Calculations on the gas-phase dipolar dissociation e⁻ + InF₃(C₂H₄) → InF₃⁻ + C₂H₄⁺ + e⁻ with ωB97M-V//ωB97X-D3(BJ) (remark: not checked against measurements) yield a thermochemical threshold at 0 K of 8.54 eV. Calculations on Ti(NMe2)4 adsorbed on bare Ti(0001) (coverage 0.84 per nm², intact) with r2SCAN+rVV10 (remark: this method missed its lab check; the slab's magnetism is unchecked; the slab's magnetism is probably much exaggerated; at best metastable, as a reacted form is lower in r2SCAN+rVV10) yield an adsorption energy (negative if bound) of -2.57 eV. Calculations on the reaction HI* + O* → OH* + I* on Si-terminated tetragonal MoSi2(112) with harmonic transition-state theory on r2SCAN+rVV10//rev-vdW-DF2 (remark: the same calculation in rev-vdW-DF2 missed its lab check on barriers; the surface itself rearranges) yield a 200 °C forward rate constant per site at unit coverages, log10(k/s⁻¹) of 12.8, a 300 °C forward rate constant per site at unit coverages, log10(k/s⁻¹) of 12.6, a 400 °C forward rate constant per site at unit coverages, log10(k/s⁻¹) of 12.4 and a log10(k_rev/s⁻¹) at 300 °C, per site at unit coverages of -3.3. With r²SCAN, we obtain for the 12 non-hydroxyl O atoms (those within 4 Å of the defect) at interstitial H (charge +1; as a hydroxyl; nearest metals Zn at 2.5 Å, In at 2.7 Å, In at 2.7 Å, In at 2.7 Å and Zn at 2.9 Å) in a-In–Ga–Zn–O with cation ratio In:Ga:Zn = 2:1:3 (remark: not checked against measurements; a learned potential made the glass; includes a lasting rearrangement of the glass; without the cell's charged background, about 0.2 eV higher per unit of positive charge) an average O 1s XPS binding-energy shift (initial-state approximation, referenced to the same atoms without the defect) of 0.03 eV. Calculations on Si_W at the (110) stacking fault in tetragonal WSi₂ (I4/mmm, no. 139) (with a shift of 1/4[1-11]) with PBEsol on r2SCAN geometries (remark: not checked against measurements; the reference site may not be converged) yield a segregation energy at the site closest to the fault plane (negative = bound) of -0.615 eV. With DLPNO-CCSD(T)/CBS//B3LYP-D4 plus ωB97M-V/SMD solvation, we obtain for the aqueous cleavage of the Si-H bond of Si(SiH3)(PH2)(OH)-H (a cluster model of silicon with phosphorus) by HF (3 further explicit waters, etchant at 1 mol/L, associative path) (remark: this method missed its lab check; in ωB97M-V/SMD it lies below a neighboring minimum, so is no barrier from that side) a ΔG(separated reactants → TS1) for Si-F formation with 2 H transfers at 25 °C of 66.3 kJ mol⁻¹. With r2SCAN+rVV10//rev-vdW-DF2, we obtain for Ti4P3 (I-43d) (remark: not checked against measurements) a formation energy (from solid Ti and black phosphorus) of -1.28 eV atom⁻¹. Calculations on bis(ethylbenzene)molybdenum adsorbed on a full inhibitor layer of bis(dimethylamino)dimethylsilane (bound by SiMe2(NMe2)2 + H* → SiC4H12N* + C2H7N; 1.8 per nm²), less one molecule per cell, on amorphous Al₂O₃ surface bearing 7.2 OH groups per nm² (1.11 nm² cell) with transition-state theory on HSE06-D3(BJ)//r2SCAN+rVV10 (remark: not checked against measurements; crowded by its periodic images; one patch of a glass that a learned potential made; the slab has a lower form; with estimated vibrations) yield an Arrhenius parameter Ea of molecular desorption at 250 °C of 1.32 eV, a log10 of the molecular desorption rate constant in s⁻¹ at 150 °C of 2.7, a log10 of the molecular desorption rate constant in s⁻¹ at 250 °C of 5.8 and a log10 of the molecular desorption rate constant in s⁻¹ at 350 °C of 7.8. Calculations on HfO₂:(La,Nb) in the polar Pca2₁ phase, on 3.12% and 3.12% of cation sites respectively (stress-free, one quasi-random Hf30LaNbO64 cell, uniform polarization reversal with the polar and spacer layers swapping roles) with LDA (remark: the same calculation in r2SCAN+rVV10 missed its lab check; another path to the same state is lower; real films switch at far lower fields) yield an intrinsic coercive field from the maximum slope of the switching path, forward of 19.1 MV/cm and an Ec (intrinsic, max. path slope, backward) of 19.6 MV/cm. Calculations on SiCl(CH₃)₃* dissociation into SiCl(CH₃)₂* and CH₃* on Ru(0001) with harmonic transition-state theory on r2SCAN+rVV10//rev-vdW-DF2 (remark: the same calculation in rev-vdW-DF2 missed its lab check on barriers; only an estimate, as no saddle converged; further bonds break past the saddle) yield a log₁₀ of the forward rate constant kf (s⁻¹) at 200 °C of 3.4, a log₁₀ of the forward rate constant kf (s⁻¹) at 300 °C of 4.7, a log₁₀ of the forward rate constant kf (s⁻¹) at 400 °C of 5.6, a log10(k_rev/s⁻¹) at 300 °C, per site at unit coverages of -5.7 and a log10 of the reactive uptake coefficient per gas-surface collision at T = 300 °C of -3.9. With HSE06 on r2SCAN geometries, we obtain for a Ga atom (bonded to 4 O at 1.83 to 1.87 Å) in amorphous InGaZnO4 of low density (5.24 g/cm³) (defect-free, quenched sample 2) (remark: such values missed their lab check; a learned potential made the glass) a ⁷¹Ga quadrupolar coupling constant C_Q of 12.5 MHz. With PBEsol ΔSCF on r2SCAN geometries, we obtain for B on Be's site in wurtzite BeO (P63mc) (charge +1, atom: O with 1 B at 1.51 Å and 3 Be at 1.73 Å, 1.5 Å from the defect) (remark: such values missed their lab check) an O 1s core-level shift relative to the perfect crystal of 1.52 eV.